DFT results

- InGaZnO₄ in a low-density amorphous state at 5.24 g/cm³, Ga atom (bonded to 5 O; to 4 O without the defect; 2.56 Å from the defect) at an O vacancy (charge 0; the missing O was bonded to 2 Ga and 1 Zn; nearest metals Zn at 1.5 Å, Ga at 1.5 Å, Ga at 2.6 Å, In at 3.3 Å and In at 3.8 Å): LAK on r2SCAN geometries (remark: such values missed their lab check; a learned potential made the glass; includes a lasting rearrangement of the glass) quadrupole interaction constant C_Q of the ⁷¹Ga nucleus 18.8 MHz